Computed values

Formula; Space group; Method; Result
ordered BaAgSb₀.₅As₀.₅; P-6m2; r²SCAN+rVV10; "nearest-neighbour bond length d(Ag–As) 2.73 Å; nearest-neighbour bond length d(Ag–Sb) 2.73 Å; nearest-neighbour bond length d(Ba–As) 3.49 Å"
Sr-Zn-In compound Sr₂Zn₅In; Cmcm; DFT (r2SCAN); "smallest zinc–zinc separation d_min 2.57 Å; nearest-neighbour bond length d(Zn–In) 2.78 Å; nearest-neighbour bond length d(Sr–Zn) 3.23 Å"